Computed values

* B2PAs (P-4m2), +1.5% [100]/[001] shear strain: r²SCAN (remark: without LO-TO splitting) highest optical phonon frequency at Γ 772 cm^-1
* MgSi2O5 (Cmcm): r²SCAN hole conductivity effective mass (directional harmonic mean) 2.815 m₀
* CsRb2ReO4 (I-4), +2.4% biaxial strain in the (001) plane: r²SCAN V/N 22 Å³ per atom
* Fe2Mn (Cmcm): HSE06 frequency of the lowest Γ-point optical mode (negative values denote imaginary frequencies) 154.0 cm^-1
* MoW3S3Se5 (P3m1): rVV10 V/N 20 Å³ per atom
* Hg4SSe2Te (C2/m), on the lattice of Sn4SSe2Te: r²SCAN average nearest-neighbor distance 2.790 Å, mean bond length between the Hg site and its 6 nearest neighbours 3.035 Å
* ScAs3S6 (R3m): PET-OMAD-S+D3(BJ) (machine-learned potential) second-order elastic constant C44 30.14 GPa, νH 0.244
* TiMoInC (P-6m2): PBEsol second-order elastic constant C33 290.0 GPa, second-order elastic constant C44 103.2 GPa, νH 0.238, polycrystalline longitudinal sound velocity 6.266 km s⁻¹, isotropic aggregate VS 3.676 km s⁻¹, θD from elastic constants 499.4 K
* TiTaWC3 (P-6): BEEF-vdW average DOS within approximately ±0.2 eV of the Fermi level 0.961 states/eV per atom
* PtHfS3Te (P3m1): LDA (remark: doubtful: it includes the strain energy of another functional's geometry) heat of formation -0.9 eV/atom
* Au2Pt3 (P-3m1), ε_biax = +3% in the (11-20) plane: EAM (force field) E(ε) − E(0) 23.13 meV/atom, average in-plane stress (tensile positive) 7.567 GPa
* Zn2Ag4Ca (I4/mmm): MACE-MPA-0 (machine-learned potential) modulus of rigidity (Hill average) 19.01 GPa, Hill-averaged Young's modulus 51.65 GPa, second-order elastic constant C11 81.46 GPa, second-order elastic constant C12 59.49 GPa, second-order elastic constant C13 34.83 GPa, second-order elastic constant C33 126.6 GPa